Relaxed structures from a DFT study of interstitial O near the interface of amorphous Al2O3 on amorphous InGaZnO4

They can include metastable forms and reference structures, such as a clean host or a free molecule. Learned potentials proposed many of the starting structures, and made any amorphous part.

A periodic cell (Al52Ga20In20O159Zn20, charge +1, net moment 1 μB), relaxed in HSE06:
271
Lattice="11 0 0 0 11 0 0 0 25.6374" pbc="T T T"
O 7.605 9.385 0.2
O 0.351 9.983 0.181
In 2.625 3.967 0.386
O 9.116 5.461 0.631
O 5.767 7.12 0.614
Zn 6.788 0.048 0.701
Zn 3.527 0.64 0.659
In 3.677 7.538 1.019
In 9.473 9.14 1.026
O 5.817 3.215 1.141
O 1.527 7.841 1.127
Ga 5.733 5.268 1.16
O 3.855 5.402 1.23
O 8.089 5.8 1.35
In 0.206 6.273 1.332
Zn 10.99 2.99 1.454
O 9.058 3.084 1.503
O 3.405 9.894 1.527
O 0.275 1.062 1.61
O 3 2.29 1.633
Zn 1.529 9.776 1.785
O 0.811 4.505 2.297
O 5.796 0.311 2.353
O 8.816 10.589 2.435
O 9.743 7.569 2.543
Ga 5.867 2.146 2.579
Ga 10.372 0.361 3.026
O 6.246 5.579 3.003
O 4.272 7.764 3.039
Zn 8.455 6.101 3.328
Ga 2.847 2.092 3.439
Zn 8.863 2.985 3.431
In 4.276 9.923 3.439
O 0.442 9.816 3.452
O 1.075 6.763 3.647
O 7.277 2.033 3.726
O 4.629 2.661 3.892
O 2.889 0.386 4.045
Ga 1.337 4.905 4.026
Ga 10.824 8.086 3.967
Zn 4.957 4.668 4.107
In 7.376 10.919 4.1
Zn 2.884 7.161 4.237
O 9.308 4.618 4.297
In 5.936 7.341 4.329
O 10.141 1.526 4.412
O 6.027 9.391 4.386
O 1.692 3.045 4.468
O 3.179 5.237 4.62
Zn 1.634 10.278 5.029
O 7.835 6.882 5.067
O 2.944 8.871 5.114
O 8.738 10.094 5.472
Ga 5.581 2.385 5.59
O 6.152 4.144 5.625
Zn 0.055 3.046 5.689
O 10.616 8.158 5.748
O 6.487 0.861 5.88
O 0.814 4.976 5.898
In 8.268 4.87 6.057
O 5.008 6.869 6.16
In 9.7 0.643 6.393
In 2.713 4.064 6.422
O 4.007 2.316 6.617
In 8.636 8.251 6.577
O 0.798 10.812 6.717
O 9.453 2.739 6.809
Zn 0.249 6.594 6.76
In 3.813 8.34 6.939
Zn 2.594 0.985 7.199
O 1.334 2.615 7.254
O 4.108 10.432 7.302
Zn 5.602 5.437 7.425
O 9.373 6.324 7.375
O 1.699 7.751 7.618
In 6.338 10.841 7.646
O 7.054 8.854 7.817
O 7.373 4.492 7.89
Ga 0.788 9.368 7.908
O 3.959 4.505 8.016
O 8.441 0.473 8.096
In 8.059 2.586 8.502
O 6.05 1.898 8.613
Ga 4.381 2.741 8.583
O 10.109 9.089 8.652
In 0.281 3.086 8.981
Zn 8.556 5.551 9.044
O 4.157 8.37 9.037
O 3.285 1.209 9.145
Ga 3.858 10.264 9.187
O 5.867 6.174 9.3
O 1.938 9.817 9.35
O 10.953 1.135 9.6
O 9.435 3.798 9.609
Zn 2.247 7.649 9.595
In 6.265 8.186 9.655
O 5.678 10.415 9.77
In 9.356 10.92 9.925
O 1.767 3.945 10.059
Zn 1.638 0.512 10.225
O 8.328 7.085 10.238
Ga 9.989 7.928 10.161
O 4.553 3.45 10.392
Ga 4.696 5.315 10.402
O 0.491 6.947 10.395
Zn 6.123 1.252 10.542
O 8.076 1.493 10.562
O 3.208 6.456 10.788
Ga 2.921 3.023 11.245
O 9.76 9.406 11.307
In 1.273 5.382 11.621
In 9.162 2.81 11.744
O 2.188 1.438 11.771
O 5.885 8.515 11.946
O 3.367 9.382 11.877
O 5.451 5.957 12.048
Zn 7.548 6.272 11.976
Ga 4.227 7.544 12.001
O 10.932 3.726 12.142
O 5.257 1.235 12.239
O 8.13 4.514 12.401
Zn 4.981 10.351 12.434
O 2.881 4.278 12.546
O 10.157 1.151 12.845
Ga 0.978 1.294 13.14
Ga 9.798 8.93 13.098
O 8.297 7.759 13.197
O 0.548 8.256 13.428
Ga 2.278 9.115 13.362
Zn 4.386 4.923 13.467
O 3.27 7.35 13.529
Ga 5.952 2.043 13.7
O 0.623 5.58 13.667
O 7.807 2.19 13.787
Ga 6.691 8.439 13.761
Al 10.996 3.982 13.894
O 5.895 3.841 14.031
O 1.516 10.75 13.96
Al 7.771 4.063 14.07
O 6.245 10.187 14.071
O 1.028 2.643 14.357
O 9.494 9.923 14.587
Al 0.665 6.96 14.662
In 9.304 1.05 14.815
O 9.488 3.86 14.841
O 7.482 5.573 15.046
O 3.105 9.22 15.123
O 5.761 7.606 15.22
Al 3.662 7.5 15.339
O 5.33 1.446 15.375
O 4.155 5.694 15.37
O 10.212 7.21 15.599
Al 1.943 10.416 15.7
Al 6.188 10.923 15.673
Al 5.854 5.669 15.847
O 1.992 6.75 15.755
O 3.081 3.395 15.867
Al 9.838 8.946 16.034
Al 1.399 2.528 16.125
Al 2.498 5.045 16.129
Al 8.658 6.463 16.068
O 7.829 0.282 16.226
O 2.229 0.992 16.317
O 10.535 1.87 16.419
Al 4.605 2.744 16.426
O 0.71 4.256 16.422
O 8.21 8.223 16.369
O 0.455 9.637 16.401
Al 9.859 3.567 16.688
O 5.766 4.077 16.794
O 5.546 9.745 16.799
Al 6.527 8.207 16.924
O 8.092 2.766 17.215
O 8.937 5.115 17.204
O 3.987 7.668 17.283
O 6.675 6.378 17.367
Al 7.317 4.274 17.62
O 2.716 10.134 17.685
Al 7.919 1.121 17.777
Al 4.2 9.311 17.838
O 4.287 1.876 17.914
O 2.611 5.217 17.887
O 1.534 2.513 18.119
Al 0.975 9.539 18.113
Al 2.623 1.012 18.153
Al 2.776 6.879 18.334
Al 1.144 4.304 18.49
O 10.277 3.457 18.556
O 1.39 7.905 18.577
O 10.208 9.041 18.607
O 6.506 0.502 18.661
Al 10.9 1.772 18.724
O 6.776 8.479 18.705
O 9.34 0.779 18.761
O 0.867 0.164 18.868
O 0.108 5.702 18.916
Al 7.235 6.77 19.127
O 7.49 4.673 19.334
Al 9.47 4.997 19.281
Al 10.709 7.389 19.302
Al 5.095 1.434 19.437
O 8.954 6.782 19.38
O 4.588 9.321 19.616
Al 9.508 10.271 19.661
Al 6.416 9.932 19.787
O 3.375 0.789 19.881
O 3.526 6.742 19.928
O 1.907 4.235 20.26
O 5.989 6.357 20.321
O 5.94 2.771 20.38
O 0.453 1.876 20.509
O 8.023 10.132 20.515
Al 0.983 0.158 20.746
Al 6.146 4.596 20.717
Al 4.894 7.733 20.709
O 2.054 9.699 20.835
O 5.608 0.299 20.904
Al 2.989 5.44 20.976
O 0.132 7.414 21.023
Al 3.751 10.354 20.967
O 9.757 4.675 21.052
O 10.449 10.339 21.103
Al 1.373 3.01 21.414
O 6.249 8.726 21.439
O 4.408 4.54 21.589
Al 6.525 1.655 21.686
Al 0.167 5.731 21.841
Al 1.693 8.122 21.756
O 3.691 8.306 21.964
O 1.954 6.298 22.104
Al 7.661 9.488 22.11
O 8.211 2.129 22.151
O 7.186 4.726 22.226
Al 8.767 3.874 22.266
O 2.757 2.377 22.382
O 1.038 0.376 22.561
O 0.663 4.037 22.607
Al 4.168 3.309 22.834
O 3.891 10.883 22.77
Al 10.656 10.155 22.865
O 9.115 8.969 22.98
O 5.613 2.291 23.075
O 7.107 10.978 23.086
Al 2.503 0.846 23.276
O 10.241 5.973 23.333
O 0.806 8.792 23.274
O 5.146 6.461 23.536
Al 6.645 5.668 23.641
Al 4.213 7.897 23.58
Al 8.418 1.181 23.684
Al 5.378 10.787 23.725
Al 9.439 7.412 23.824
O 9.288 3.655 23.988
O 9.944 0.405 24.107
Al 0.029 4.208 24.215
O 7.709 7.03 24.164
O 5.445 9.081 24.222
O 4.069 3.427 24.597
O 2.907 8.042 24.724
O 2.147 0.698 24.947
Al 5.707 2.628 24.977
O 6.695 4.451 24.97
Al 1.127 8.436 25.01
O 7.514 1.834 25.081
Al 6.636 8.105 25.124
O 5.211 0.779 25.209
O 0.435 2.682 25.184
O 1.035 5.177 25.333
O 10.34 7.717 25.333
Al 0.4 0.842 25.38
Ga 8.282 3.526 25.57

A periodic cell (Al52Ga20In20O159Zn20, charge +1, net moment 1 μB), relaxed in HSE06:
271
Lattice="11 0 0 0 11 0 0 0 25.6374" pbc="T T T"
O 7.605 9.385 0.2
O 0.351 9.983 0.181
In 2.625 3.967 0.386
O 9.116 5.461 0.63
O 5.766 7.12 0.613
Zn 6.785 0.047 0.701
Zn 3.526 0.64 0.659
In 3.677 7.538 1.019
In 9.473 9.141 1.026
O 5.817 3.214 1.141
O 1.528 7.841 1.127
Ga 5.734 5.268 1.158
O 3.855 5.402 1.23
O 8.089 5.8 1.349
In 0.205 6.273 1.332
Zn 10.99 2.99 1.454
O 9.058 3.084 1.502
O 3.405 9.894 1.527
O 0.275 1.062 1.609
O 2.999 2.29 1.633
Zn 1.529 9.775 1.785
O 0.811 4.505 2.296
O 5.796 0.311 2.353
O 8.816 10.589 2.435
O 9.744 7.57 2.543
Ga 5.867 2.145 2.579
Ga 10.372 0.361 3.026
O 6.247 5.579 3.002
O 4.272 7.764 3.039
Zn 8.455 6.101 3.328
Ga 2.847 2.093 3.439
Zn 8.863 2.985 3.43
In 4.276 9.922 3.439
O 0.443 9.816 3.452
O 1.075 6.764 3.647
O 7.278 2.032 3.725
O 4.629 2.661 3.891
O 2.889 0.386 4.045
Ga 1.337 4.905 4.026
Ga 10.824 8.086 3.967
Zn 4.957 4.668 4.107
In 7.376 10.919 4.099
Zn 2.884 7.161 4.237
O 9.308 4.618 4.296
In 5.936 7.34 4.328
O 10.142 1.526 4.412
O 6.027 9.39 4.386
O 1.692 3.046 4.468
O 3.18 5.237 4.62
Zn 1.634 10.278 5.029
O 7.836 6.882 5.067
O 2.945 8.871 5.114
O 8.738 10.094 5.472
Ga 5.581 2.385 5.59
O 6.152 4.144 5.624
Zn 0.055 3.046 5.689
O 10.616 8.159 5.748
O 6.487 0.862 5.88
O 0.814 4.976 5.898
In 8.268 4.869 6.057
O 5.008 6.869 6.16
In 9.7 0.643 6.392
In 2.713 4.064 6.422
O 4.006 2.316 6.617
In 8.636 8.25 6.576
O 0.799 10.813 6.717
O 9.451 2.74 6.807
Zn 0.249 6.594 6.76
In 3.813 8.34 6.939
Zn 2.593 0.985 7.199
O 1.334 2.615 7.254
O 4.108 10.432 7.302
Zn 5.602 5.437 7.424
O 9.373 6.324 7.375
O 1.699 7.751 7.618
In 6.338 10.841 7.646
O 7.054 8.854 7.817
O 7.373 4.492 7.89
Ga 0.788 9.368 7.908
O 3.959 4.505 8.016
O 8.441 0.474 8.096
In 8.059 2.586 8.501
O 6.05 1.898 8.613
Ga 4.381 2.741 8.583
O 10.11 9.09 8.652
In 0.281 3.086 8.982
Zn 8.556 5.551 9.043
O 4.157 8.37 9.037
O 3.285 1.209 9.145
Ga 3.858 10.264 9.187
O 5.867 6.174 9.3
O 1.938 9.817 9.35
O 10.953 1.135 9.6
O 9.435 3.798 9.609
Zn 2.247 7.649 9.595
In 6.265 8.186 9.654
O 5.678 10.415 9.77
In 9.357 10.92 9.924
O 1.768 3.945 10.059
Zn 1.639 0.512 10.225
O 8.328 7.085 10.238
Ga 9.989 7.928 10.161
O 4.553 3.45 10.392
Ga 4.696 5.315 10.402
O 0.492 6.947 10.396
Zn 6.123 1.252 10.542
O 8.077 1.492 10.562
O 3.208 6.456 10.788
Ga 2.922 3.023 11.245
O 9.76 9.406 11.307
In 1.273 5.383 11.621
In 9.162 2.81 11.744
O 2.188 1.438 11.771
O 5.885 8.514 11.945
O 3.367 9.382 11.877
O 5.452 5.957 12.048
Zn 7.548 6.272 11.976
Ga 4.227 7.544 12
O 10.932 3.726 12.142
O 5.257 1.235 12.239
O 8.13 4.514 12.401
Zn 4.981 10.351 12.433
O 2.881 4.278 12.546
O 10.157 1.151 12.845
Ga 0.979 1.294 13.141
Ga 9.798 8.93 13.098
O 8.297 7.758 13.197
O 0.548 8.256 13.428
Ga 2.278 9.115 13.362
Zn 4.386 4.924 13.467
O 3.271 7.35 13.529
Ga 5.952 2.043 13.7
O 0.623 5.58 13.667
O 7.807 2.19 13.787
Ga 6.691 8.438 13.761
Al 10.996 3.981 13.893
O 5.895 3.841 14.031
O 1.516 10.75 13.961
Al 7.771 4.063 14.07
O 6.245 10.187 14.071
O 1.028 2.643 14.357
O 9.494 9.923 14.588
Al 0.665 6.96 14.662
In 9.304 1.049 14.815
O 9.488 3.859 14.841
O 7.482 5.573 15.045
O 3.105 9.22 15.123
O 5.761 7.605 15.219
Al 3.662 7.5 15.339
O 5.33 1.446 15.375
O 4.156 5.693 15.37
O 10.212 7.21 15.6
Al 1.943 10.416 15.701
Al 6.188 10.923 15.673
Al 5.854 5.668 15.847
O 1.992 6.75 15.755
O 3.081 3.395 15.867
Al 9.838 8.946 16.034
Al 1.399 2.527 16.125
Al 2.498 5.045 16.128
Al 8.658 6.463 16.068
O 7.829 0.281 16.226
O 2.229 0.992 16.317
O 10.535 1.87 16.419
Al 4.605 2.744 16.426
O 0.71 4.255 16.424
O 8.21 8.223 16.369
O 0.455 9.636 16.401
Al 9.859 3.567 16.688
O 5.766 4.077 16.795
O 5.546 9.745 16.798
Al 6.527 8.207 16.924
O 8.092 2.765 17.215
O 8.937 5.115 17.204
O 3.987 7.668 17.283
O 6.675 6.378 17.367
Al 7.317 4.273 17.62
O 2.716 10.134 17.684
Al 7.919 1.121 17.777
Al 4.2 9.311 17.838
O 4.287 1.876 17.914
O 2.611 5.217 17.886
O 1.534 2.513 18.119
Al 0.975 9.539 18.113
Al 2.623 1.012 18.153
Al 2.776 6.879 18.334
Al 1.144 4.304 18.489
O 10.277 3.457 18.556
O 1.39 7.905 18.576
O 10.207 9.041 18.607
O 6.506 0.501 18.661
Al 10.9 1.772 18.724
O 6.776 8.479 18.705
O 9.34 0.779 18.761
O 0.867 0.164 18.868
O 0.108 5.702 18.915
Al 7.235 6.77 19.126
O 7.49 4.672 19.334
Al 9.47 4.997 19.281
Al 10.709 7.388 19.302
Al 5.095 1.434 19.437
O 8.954 6.781 19.379
O 4.588 9.32 19.616
Al 9.508 10.27 19.661
Al 6.416 9.932 19.787
O 3.375 0.788 19.881
O 3.526 6.742 19.928
O 1.907 4.234 20.26
O 5.989 6.357 20.321
O 5.939 2.77 20.38
O 0.453 1.876 20.509
O 8.023 10.132 20.515
Al 0.983 0.158 20.746
Al 6.146 4.596 20.717
Al 4.894 7.732 20.709
O 2.053 9.699 20.835
O 5.608 0.299 20.904
Al 2.989 5.44 20.976
O 0.131 7.414 21.022
Al 3.75 10.353 20.967
O 9.757 4.675 21.052
O 10.449 10.339 21.103
Al 1.373 3.01 21.414
O 6.249 8.726 21.439
O 4.408 4.54 21.589
Al 6.525 1.654 21.686
Al 0.167 5.731 21.841
Al 1.692 8.122 21.756
O 3.691 8.307 21.964
O 1.954 6.298 22.103
Al 7.661 9.488 22.109
O 8.211 2.129 22.151
O 7.186 4.726 22.227
Al 8.767 3.874 22.266
O 2.757 2.377 22.382
O 1.038 0.375 22.56
O 0.663 4.037 22.607
Al 4.168 3.309 22.834
O 3.89 10.883 22.77
Al 10.656 10.155 22.865
O 9.115 8.97 22.98
O 5.612 2.29 23.075
O 7.107 10.978 23.086
Al 2.503 0.847 23.276
O 10.241 5.974 23.333
O 0.806 8.792 23.274
O 5.146 6.462 23.535
Al 6.645 5.668 23.64
Al 4.213 7.898 23.579
Al 8.418 1.181 23.684
Al 5.378 10.788 23.724
Al 9.439 7.412 23.823
O 9.288 3.656 23.988
O 9.944 0.405 24.107
Al 0.029 4.208 24.214
O 7.71 7.03 24.163
O 5.445 9.082 24.222
O 4.069 3.427 24.596
O 2.907 8.042 24.724
O 2.147 0.698 24.947
Al 5.707 2.627 24.978
O 6.694 4.453 24.971
Al 1.127 8.436 25.01
O 7.514 1.836 25.08
Al 6.636 8.105 25.123
O 5.21 0.778 25.209
O 0.435 2.682 25.184
O 1.036 5.178 25.333
O 10.34 7.718 25.333
Al 0.4 0.842 25.38
Ga 8.281 3.527 25.569

A periodic cell (Al52Ga20In20O159Zn20), relaxed in HSE06:
271
Lattice="11 0 0 0 11 0 0 0 25.6374" pbc="T T T"
Ga 8.273 3.65 0.15
O 7.612 9.464 0.199
O 0.304 9.932 0.222
In 2.67 4.009 0.444
O 9.085 5.388 0.498
Zn 6.888 0.203 0.639
Zn 3.553 0.616 0.638
O 5.747 7.213 0.641
In 3.643 7.52 1.037
In 9.443 9.097 1.029
O 1.462 7.754 1.105
O 5.904 3.26 1.165
O 3.937 5.412 1.249
Ga 5.862 5.36 1.177
In 0.052 6.194 1.17
O 7.995 5.525 1.452
O 3.375 9.883 1.54
O 3.049 2.274 1.621
Zn 0.036 2.921 1.552
O 9.114 2.86 1.581
O 0.374 0.989 1.696
Zn 1.51 9.692 1.809
O 0.857 4.525 2.227
O 5.843 0.327 2.326
O 9.724 7.521 2.501
O 8.835 10.562 2.48
Ga 5.857 2.155 2.572
Ga 10.388 0.324 3.076
O 6.212 5.642 3.064
O 4.245 7.779 3.057
Zn 8.426 6.009 3.28
Ga 2.852 2.059 3.422
In 4.29 9.928 3.424
Zn 8.849 2.947 3.475
O 0.44 9.756 3.478
O 1.076 6.742 3.704
O 7.209 2.073 3.814
O 4.618 2.664 3.887
Ga 10.791 8.023 3.949
Ga 1.329 4.896 3.999
O 2.905 0.373 4.087
Zn 4.933 4.669 4.089
In 7.395 10.929 4.119
Zn 2.877 7.155 4.262
In 5.94 7.362 4.338
O 1.654 3.029 4.378
O 9.318 4.568 4.357
O 6.031 9.41 4.388
O 10.117 1.481 4.475
O 3.167 5.218 4.626
O 7.865 6.899 5.045
Zn 1.635 10.224 5.033
O 2.966 8.854 5.152
Ga 5.661 2.389 5.544
O 8.743 10.085 5.508
O 6.148 4.177 5.623
Zn 0.084 2.983 5.656
O 10.605 8.114 5.738
O 6.535 0.859 5.923
O 0.818 4.919 5.905
In 8.227 4.967 6.045
O 5.029 6.855 6.17
In 2.741 4.037 6.404
In 9.754 0.567 6.482
O 4.088 2.316 6.601
In 8.651 8.249 6.595
Zn 0.251 6.552 6.736
O 0.81 10.749 6.725
O 9.678 2.627 7.03
In 3.825 8.307 6.962
Zn 2.697 0.942 7.147
O 1.44 2.537 7.191
O 4.131 10.402 7.322
Zn 5.6 5.396 7.416
O 9.37 6.318 7.398
O 1.702 7.702 7.626
In 6.347 10.82 7.668
O 7.042 8.821 7.815
O 7.407 4.442 7.87
Ga 0.798 9.321 7.92
O 3.954 4.491 8.025
O 8.42 0.425 8.148
In 8.071 2.554 8.539
O 6.06 1.883 8.649
Ga 4.392 2.717 8.57
O 10.109 9.059 8.645
In 0.228 3.026 8.828
O 3.309 1.175 9.134
Zn 8.561 5.514 9.059
O 4.17 8.337 9.053
Ga 3.868 10.23 9.213
O 5.877 6.128 9.292
O 1.948 9.776 9.356
O 10.944 1.095 9.546
Zn 2.23 7.606 9.599
O 9.439 3.789 9.655
In 6.276 8.147 9.651
O 5.687 10.385 9.796
O 1.662 3.893 10.024
In 9.347 10.921 9.982
Zn 1.638 0.513 10.156
O 8.309 7.068 10.239
Ga 9.971 7.909 10.153
O 4.51 3.432 10.383
Ga 4.676 5.292 10.382
O 0.465 6.921 10.4
Zn 6.122 1.24 10.557
O 8.076 1.501 10.594
O 3.195 6.427 10.78
Ga 2.859 3.015 11.198
O 9.742 9.378 11.311
In 1.19 5.324 11.61
O 2.173 1.409 11.725
In 9.19 2.833 11.752
O 3.379 9.362 11.857
O 5.43 5.931 12.037
Zn 7.529 6.268 11.982
Ga 4.218 7.516 11.989
O 5.888 8.481 11.958
O 5.248 1.214 12.245
O 10.941 3.692 12.263
O 8.111 4.515 12.397
Zn 4.99 10.327 12.42
O 2.842 4.256 12.519
O 10.133 1.084 12.8
Ga 0.954 1.26 13.081
Ga 9.795 8.933 13.11
O 8.298 7.753 13.212
Ga 2.288 9.109 13.346
Zn 4.354 4.889 13.446
O 0.545 8.272 13.427
O 3.265 7.354 13.524
Ga 5.943 2.032 13.696
O 0.606 5.607 13.653
O 7.794 2.178 13.775
Ga 6.689 8.433 13.765
O 1.54 10.743 13.935
O 5.88 3.833 14.028
Al 0.066 3.992 14.046
Al 7.761 4.052 14.062
O 6.25 10.181 14.074
O 1.028 2.541 14.341
O 9.497 9.93 14.601
Al 0.661 6.977 14.657
In 9.311 1.06 14.795
O 9.454 3.809 14.841
O 7.482 5.571 15.037
O 3.126 9.226 15.116
O 5.756 7.599 15.221
Al 3.657 7.502 15.333
O 5.329 1.444 15.377
O 4.143 5.694 15.352
O 10.212 7.227 15.607
Al 1.962 10.428 15.675
Al 6.193 10.924 15.674
O 3.091 3.402 15.844
Al 5.845 5.677 15.825
O 1.988 6.769 15.752
Al 1.423 2.523 16.09
O 0.685 4.264 16.127
Al 2.468 5.047 16.094
Al 8.65 6.483 16.057
Al 9.845 8.962 16.055
O 7.832 0.308 16.217
O 2.254 0.996 16.315
Al 4.611 2.755 16.417
O 8.204 8.239 16.363
O 0.477 9.65 16.381
O 10.545 1.869 16.452
Al 9.846 3.571 16.661
O 5.765 4.092 16.78
O 5.546 9.741 16.793
Al 6.527 8.209 16.926
O 8.095 2.796 17.232
O 8.946 5.134 17.191
O 3.98 7.657 17.29
O 6.679 6.381 17.355
Al 7.308 4.309 17.613
O 2.736 10.15 17.686
Al 7.913 1.144 17.771
Al 4.203 9.304 17.84
O 4.303 1.917 17.922
O 2.547 5.211 17.861
Al 2.643 1.041 18.144
O 1.551 2.571 18.065
Al 0.995 9.568 18.092
Al 2.754 6.873 18.334
O 10.33 3.502 18.497
O 6.501 0.522 18.641
Al 10.901 1.785 18.641
Al 1.165 4.305 18.613
O 1.392 7.935 18.569
O 10.208 9.078 18.57
O 9.341 0.802 18.743
O 6.76 8.485 18.704
O 0.882 0.199 18.826
O 0.129 5.738 18.882
Al 7.227 6.776 19.133
Al 9.477 5.035 19.216
O 7.489 4.724 19.321
O 8.96 6.817 19.335
Al 10.712 7.423 19.282
Al 5.12 1.483 19.455
O 4.573 9.335 19.617
Al 9.499 10.295 19.646
Al 6.402 9.951 19.784
O 3.361 0.851 19.876
O 3.489 6.74 19.941
O 1.904 4.248 20.317
O 5.968 6.376 20.323
O 0.466 1.911 20.443
O 5.979 2.791 20.415
O 8.014 10.162 20.496
Al 0.986 0.193 20.712
Al 6.167 4.611 20.75
Al 4.877 7.755 20.723
O 2.066 9.743 20.826
O 5.591 0.333 20.873
O 9.803 4.686 20.948
Al 3.762 10.425 20.945
Al 2.978 5.47 21.042
O 0.127 7.452 21.005
O 10.455 10.366 21.076
Al 1.337 3.002 21.445
O 6.234 8.77 21.436
O 4.402 4.562 21.617
Al 6.602 1.646 21.755
Al 0.1 5.76 21.822
Al 1.684 8.161 21.755
O 3.652 8.29 21.974
O 1.877 6.297 22.14
Al 7.627 9.593 22.122
O 8.259 2.297 22.155
O 7.212 4.841 22.242
Al 8.86 4.12 22.336
O 2.725 2.422 22.442
O 1.019 0.448 22.519
O 0.547 4.008 22.621
O 3.889 10.923 22.748
Al 4.168 3.328 22.863
Al 10.629 10.211 22.853
O 7.059 0.105 22.998
O 9.087 9.032 22.972
O 5.621 2.342 23.084
O 9.871 5.913 23.125
Al 2.486 0.845 23.279
O 0.804 8.853 23.259
O 5.082 6.49 23.551
Al 4.196 7.954 23.599
Al 6.6 5.733 23.661
Al 5.389 10.874 23.707
Al 8.671 1.619 23.766
Al 9.324 7.426 23.775
O 9.995 0.481 24.133
O 9.333 3.458 24.064
O 7.615 7.128 24.171
O 5.423 9.157 24.216
Al 0.095 3.947 24.286
O 4.071 3.452 24.624
O 2.884 8.073 24.74
O 2.15 0.563 24.94
O 6.686 4.48 24.942
Al 5.747 2.7 24.982
Al 1.098 8.429 24.994
O 7.538 1.911 25.135
O 5.22 0.841 25.205
O 1.023 5.107 25.24
O 10.327 7.694 25.226
Al 6.601 8.208 25.155
O 0.535 2.565 25.28
Al 0.434 0.754 25.453
